Crystal, Symmetry, Method, DOS near E_F (about ±0.4 eV) [states/eV per atom]
orthorhombic TiSnTe4, Imma, AM05, 0.623